Calculated properties

With r2SCAN, we obtain for ZrTi2C3 [P-3m1, no. 164] a density ρ of 5.55 g cm⁻³, an E_hull (compound itself excluded from the hull) of 61 meV per atom, an E_coh per atom of 7.24 eV/atom and an electronic DOS g(E_F) of 0.13 per eV per atom.